Simulation summary

r²SCAN+rVV10 predicts that one H2O molecule in amorphous Y2Si2O7 (at one cell's lowest site, centred 2.35 Å from the nearest atom of the undisturbed glass, closest contact H to O 1.63 Å) (remark: not checked against measurements; a learned potential made the glass; for the intact gas, which may also react with the glass) has a solution energy (from the free gas, negative if bound) of -0.94 eV and a zero-point correction to the solution energy of 0.13 eV.
optB86b-vdW on r²SCAN geometries predicts that a Fe dopant on a Mo site in Mo2C (space group No. 60) (remark: not checked against measurements) has a solution energy (against bulk Fe and bulk Mo) of 0.89 eV.
r2SCAN gives Ta on Pd's site in Pd2Si (space group P-62m) (the lowest of the inequivalent sites) (remark: not checked against measurements) a solution energy (against bulk Ta and bulk Pd) of 1.15 eV.
r2SCAN predicts that an extra Rh atom in amorphous AlN (charge 0, mean over cells' lowest sites) (remark: not checked against measurements; a learned potential made the glass) has a solution energy (against bulk Rh) of 1.69 eV and a solution energy (against a free Rh atom) of -3.71 eV.
PBEsol on r²SCAN geometries gives Nb on Zr's site in ZrB2 (space group P6/mmm) (remark: not checked against measurements; may not be converged with the cell's size) a solution energy (against bulk Nb and bulk Zr) of 0.84 eV.
r²SCAN+rVV10 on rescaled r²SCAN geometries predicts that the V_Ta–P complex in Ta2N (space group No. 162) (P in V_Ta (5 Ta, 1 N nearby), displaced host N, solution energy with vacancy formation, P from PH3, H2 released, μ_Ta = elemental Ta) (remark: not checked against measurements) has a solution energy (without zero-point energy) of 2.36 eV and a solution energy (with zero-point energy from r2SCAN) of 2.19 eV.
r²SCAN+rVV10 predicts that one Ar atom in Ga2O3 in the amorphous state (lowest-energy site in one cell, centered 2.62 Å from the nearest atom of the pristine glass, shortest contact Ar–O 2.85 Å) (remark: not checked against measurements; a learned potential made the glass) has a solution energy (from the free gas, negative if bound) of 0.20 eV and a zero-point correction to the solution energy of 0.03 eV.
PBEsol on rescaled r²SCAN geometries predicts that C in an interstitial position in Nb2N (space group No. 162) (preferred site, C from CH4 with H2 evolution) (remark: not checked against measurements; the lowest interstitial has a host atom off its site, which may take a high barrier to reach; in the undisturbed crystal it would dissolve less, bind to vacancies more strongly and perhaps move faster) has a solution energy (without zero-point energy) of 0.79 eV and a solution energy (with zero-point energy from r2SCAN) of 0.26 eV.
DD-PBE0 on r²SCAN geometries predicts that an extra Rh atom in amorphous SiO2 with one OH group to six Si (charge -1, Fermi level at mid-gap, mean over cells' lowest sites) (remark: not checked against measurements; the glass is a bond-switching model; the glass settled further in some cells) has a solution energy (against a free Rh atom) of 1.50 eV.
optB86b-vdW on r²SCAN geometries gives a K dopant on a Si site in MoSi2 (space group No. 139) (chemical potentials bounded by the elemental phases or spontaneous vacancy formation, competing compounds not considered) (remark: not checked against measurements; may not be converged with the cell's size) a solution energy (Mo-rich, K from bulk K) of 5.37 eV and a solution energy (Si-rich, K from bulk K) of 6.06 eV.
r2SCAN predicts that a Mg dopant on a vanadium site in VN (space group No. 187) (chemical potentials bounded by the elemental phases or spontaneous vacancy formation, competing compounds not considered) (remark: not checked against measurements; a structure wasn't relaxed in its final electronic state) has a solution energy (V-rich, Mg from bulk Mg) of 3.01 eV and a solution energy (N-rich, Mg from bulk Mg) of 0.30 eV.
optB86b-vdW on r²SCAN geometries gives a Sn dopant on an Ir site in AlIr (space group No. 221) (remark: not checked against measurements; may not be converged with the cell's size) a solution energy (against bulk Sn and bulk Ir) of 4.61 eV.
r2SCAN predicts that a Sb dopant on a Ti site in Ti5Si3 (space group No. 193) (lowest of the nonequivalent sites, elemental-reference or zero-vacancy-energy bounds for the rich limits, equilibrium with other compounds disregarded) (remark: not checked against measurements) has a solution energy (Ti-rich, Sb from bulk Sb) of 2.90 eV and a solution energy (Si-rich, Sb from bulk Sb) of 1.59 eV.
optB86b-vdW on r²SCAN geometries predicts that a Ga dopant on an Al site in AlMo3 (space group No. 223) (chemical potentials bounded by the elemental phases or spontaneous vacancy formation, competing compounds not considered) (remark: not checked against measurements) has a solution energy (Mo-rich, Ga from bulk Ga) of -0.66 eV and a solution energy (Al-rich, Ga from bulk Ga) of 0.25 eV.
PBEsol on r²SCAN geometries predicts that In on C's site in Ta2C (space group P-3m1) (remark: not checked against measurements) has a solution energy (against bulk In and diamond) of 9.50 eV.
RPBE on r²SCAN geometries predicts that a Cd dopant on an Al site in ScAl3 (space group No. 221) (chemical potentials bounded by the elemental phases or spontaneous vacancy formation, competing compounds not considered) (remark: not checked against measurements) has a solution energy (Al-rich, Cd from bulk Cd) of 0.47 eV and a solution energy (Sc-rich, Cd from bulk Cd) of -0.11 eV.